DFT results

VAs2 (P6422) was studied in DFT (r2SCAN), where its DOS near E$_{F}$ (about ±0.2 eV) equals 0.684 states/eV per atom.

CuZr2 (C2/m) was studied in hybrid DFT (HSE06), where its DOS near E$_{F}$ (about ±0.2 eV) equals 0.700 states/eV per atom.